formula  space group  case  theory  remark  result
4H-SiC  P63mc  Cl on C's site next to interstitial O, in its lowest form at each charge  DD-r²SCAN  not checked against measurements  relaxation volume (charge +1, Fermi level at the valence band top) 18.5 Å³; relaxation volume (charge +1, Fermi level at the conduction band bottom) 18.9 Å³; slope of the formation energy with tensile biaxial strain in the (001) plane (charge +1, Fermi level at the valence band top) -485 meV/%; slope of the formation energy with tensile strain under uniaxial stress along [100] (charge +1, Fermi level at the valence band top, minimum over orientations) -241 meV/%; slope of the formation energy with tensile strain under uniaxial stress along [100] (charge +1, Fermi level at the valence band top, maximum over orientations) -98 meV/%
wurtzite BeO  P63mc  vacancy of O next to interstitial H, in its lowest form at each charge  HSE06 hybrid DFT  not checked against measurements  relaxation volume (charge -1, Fermi level at the valence band top) 3.5 Å³; relaxation volume (charge -1, Fermi level at the conduction band bottom) -4.5 Å³; slope of the formation energy with tensile biaxial strain in the (001) plane (charge -1, Fermi level at the valence band top) -115 meV/%; slope of the formation energy with tensile strain under uniaxial stress along [100] (charge -1, Fermi level at the valence band top, minimum over orientations) -62 meV/%; slope of the formation energy with tensile strain under uniaxial stress along [100] (charge -1, Fermi level at the valence band top, maximum over orientations) -34 meV/%
HfZrO4  Pc  vacancy of O next to interstitial H, an ordered alloy, in its lowest form at each charge  r2SCAN meta-GGA  not checked against measurements  relaxation volume (charge -1, Fermi level at the valence band top) 0.8 Å³; relaxation volume (charge -1, Fermi level at the conduction band bottom) -1.3 Å³; slope of the formation energy with tensile biaxial strain in the (001) plane (charge -1, Fermi level at the valence band top) -49 meV/%; slope of the formation energy with tensile strain under uniaxial stress along [100] (charge -1, Fermi level at the valence band top) 6 meV/%
HfO2  Pca21  vacancy of Hf, in its lowest form at each charge  DD-r²SCAN  not checked against measurements  relaxation volume (charge -2, Fermi level at the valence band top) 5.7 Å³; relaxation volume (charge -2, Fermi level at the conduction band bottom) 2.0 Å³; slope of the formation energy with tensile biaxial strain in the (001) plane (charge -2, Fermi level at the valence band top) 11 meV/%; slope of the formation energy with tensile strain under uniaxial stress along [100] (charge -2, Fermi level at the valence band top) 80 meV/%
anatase TiO2  I41/amd  interstitial C, in the lowest form on its migration path  DFT (PBEsol)  not checked against measurements  relaxation volume (charge +4, Fermi level at the valence band top) 15.4 Å³; relaxation volume (charge +4, Fermi level at the conduction band bottom) 10.6 Å³
alpha-gallium(III) nitride  -  tungsten in an interstitial position, in the lowest-energy configuration along its migration path  DD-r²SCAN  not checked against measurements  relaxation volume (charge +3, Fermi level at the valence band top) 20.7 Å³; relaxation volume (charge +3, Fermi level at the conduction band bottom) 38.8 Å³
monoclinic zirconium oxide  P2₁/c  substitutional titanium impurity at the zirconium site, lowest-energy configuration for each charge state  r2SCAN meta-GGA  not checked against measurements  relaxation volume (charge 0) -5.3 Å³; slope of the formation energy with tensile biaxial strain in the (001) plane (charge 0) 112 meV/%; slope of the formation energy with tensile strain under uniaxial stress along [100] (charge 0) 28 meV/%
α-aluminium oxide  -  substitutional nitrogen impurity at the oxygen site next to hydrogen in an interstitial position, lowest-energy configuration for each charge state  DD-r²SCAN  not checked against measurements  relaxation volume (charge 0) 3.5 Å³; slope of the formation energy with tensile biaxial strain in the (001) plane (charge 0) -71 meV/%; slope of the formation energy with tensile strain under uniaxial stress along [100] (charge 0, minimum over orientations) -37 meV/%; slope of the formation energy with tensile strain under uniaxial stress along [100] (charge 0, maximum over orientations) -18 meV/%
β-Si3N4  P63/m  interstitial Al, in the lowest form on its migration path  DFT (PBEsol)  not checked against measurements  relaxation volume (charge +3, Fermi level at the valence band top) 1.1 Å³; relaxation volume (charge +3, Fermi level at the conduction band bottom) 7.4 Å³
C  Fd-3m  Al on C's site next to interstitial H, in its lowest form at each charge  DD-r²SCAN  the pair may not be bound  relaxation volume (charge -2, Fermi level at the valence band top) 15.7 Å³; relaxation volume (charge -2, Fermi level at the conduction band bottom) 14.0 Å³; slope of the formation energy with tensile biaxial strain in the (001) plane (charge -2, Fermi level at the valence band top, minimum over orientations) -890 meV/%; slope of the formation energy with tensile biaxial strain in the (001) plane (charge -2, Fermi level at the valence band top, maximum over orientations) -689 meV/%; slope of the formation energy with tensile strain under uniaxial stress along [110] (charge -2, Fermi level at the valence band top, minimum over orientations) -584 meV/%; slope of the formation energy with tensile strain under uniaxial stress along [110] (charge -2, Fermi level at the valence band top, maximum over orientations) -286 meV/%
orthorhombic TiSi₂ (titanium disilicide)  Cmcm  interstitial oxygen (Oᵢ) diffusion, top of the minimum-energy path for diffusion along [001], 3 Si and 1 Ti in the coordination shell of O  r2SCAN meta-GGA  rough, from a coarse k-mesh  relaxation volume 11.1 Å³
tetragonal HfSiO₄ (hafnium orthosilicate)  I4₁/amd  vacancy on the hafnium sublattice next to a vacancy on the oxygen sublattice, lowest-energy configuration for each charge state  r2SCAN meta-GGA  not checked against measurements  relaxation volume (charge -2, Fermi level at the valence band top) 8.9 Å³; relaxation volume (charge -2, Fermi level at the conduction band bottom) 0.9 Å³; slope of the formation energy with tensile biaxial strain in the (001) plane (charge -2, Fermi level at the valence band top) -92 meV/%; slope of the formation energy with tensile strain under uniaxial stress along [100] (charge -2, Fermi level at the valence band top, minimum over orientations) -78 meV/%; slope of the formation energy with tensile strain under uniaxial stress along [100] (charge -2, Fermi level at the valence band top, maximum over orientations) -9 meV/%
orthorhombic YSi (yttrium monosilicide)  Cmcm  off-center N on the Si site  r2SCAN meta-GGA  another form has nearly the same energy  relaxation volume (192-site supercell) -1.2 Å³; distance from the defect atom to the nearest Y atom 2.15 Å; displacement of the N defect atom from the center of its site 1.08 Å; Bader charge of the N defect atom -1.80 e
Nb  Im-3m  O trapped at a vacancy, O next to 5 Nb  r2SCAN meta-GGA  rough, from a coarse k-mesh  relaxation volume -3.8 Å³
Mo  Im-3m  interstitial F, in the lowest form on its migration path  r2SCAN meta-GGA  the same calculation in PBEsol missed its lab check  relaxation volume 11.9 Å³
wurtzite aluminium nitride  -  tungsten in an interstitial position, in the lowest-energy configuration along its migration path  HSE06 hybrid DFT  not checked against measurements  relaxation volume (charge +2, Fermi level at the valence band top) 15.8 Å³; relaxation volume (charge +2, Fermi level at the conduction band bottom) 29.8 Å³
monoclinic InGaZnO₄ (indium gallium zinc oxide)  P2/m  substitutional tin impurity at the indium site next to a vacancy on the indium sublattice, no cation disorder, lowest-energy defect geometry at each charge  HSE06 hybrid DFT  not checked against measurements  relaxation volume (charge -1, Fermi level at the valence band top) -0.4 Å³; relaxation volume (charge -1, Fermi level at the conduction band bottom) -4.1 Å³
Zr  P63/mmc  interstitial O, most stable site, O next to 6 Zr  r2SCAN meta-GGA  rough, from a coarse k-mesh  relaxation volume 2.4 Å³
theta-copper dialuminide  -  substitutional germanium impurity at the copper site  DFT (PBEsol)  not checked against measurements  relaxation volume 8.1 Å³; slope of the formation energy with tensile biaxial strain in the (001) plane -29 meV/%; slope of the formation energy with tensile strain under uniaxial stress along [100] -10 meV/%
tetragonal rutile stannic oxide  -  substitutional carbon impurity at the oxygen site, lowest-energy configuration for each charge state  HSE06 hybrid DFT  not checked against measurements  relaxation volume (charge +2, Fermi level at the valence band top) 6.1 Å³; relaxation volume (charge +2, Fermi level at the conduction band bottom) 23.7 Å³; slope of the formation energy with tensile biaxial strain in the (001) plane (charge +2, Fermi level at the valence band top) 19 meV/%; slope of the formation energy with tensile strain under uniaxial stress along [100] (charge +2, Fermi level at the valence band top, minimum over orientations) -30 meV/%; slope of the formation energy with tensile strain under uniaxial stress along [100] (charge +2, Fermi level at the valence band top, maximum over orientations) 38 meV/%
cubic CaAl₂  Fd-3m  substitutional chlorine impurity at the calcium site  r2SCAN meta-GGA  -  relaxation volume (192-site supercell) 6.6 Å³; distance from the defect atom to the nearest Ca atom 3.07 Å; Bader charge of the Cl defect atom -0.88 e
rhombohedral lanthanum aluminum oxide  -  copper in an interstitial position, in the lowest-energy configuration along its migration path  DFT (PBEsol)  rough, as the host's stress is far from linear; depends on the cell's size; not checked against measurements  relaxation volume (charge +2, Fermi level at the valence band top) 15.7 Å³; relaxation volume (charge +2, Fermi level at the conduction band bottom) 13.4 Å³
face-centered cubic gold  -  substitutional zirconium atom next to a single vacancy, in the lowest-energy configuration along its migration path  DFT (PBEsol)  this method missed its lab check  relaxation volume -3.8 Å³
elemental silicon-I  -  substitutional nitrogen atom next to a substitutional zinc atom, lowest-energy configuration for each charge state  DD-r²SCAN  -  relaxation volume (charge -1, Fermi level at the valence band top) -19.6 Å³; relaxation volume (charge -1, Fermi level at the conduction band bottom) -16.8 Å³; slope of the formation energy with tensile biaxial strain in the (001) plane (charge -1, Fermi level at the valence band top) 153 meV/%; slope of the formation energy with tensile strain under uniaxial stress along [110] (charge -1, Fermi level at the valence band top, minimum over orientations) 49 meV/%; slope of the formation energy with tensile strain under uniaxial stress along [110] (charge -1, Fermi level at the valence band top, maximum over orientations) 94 meV/%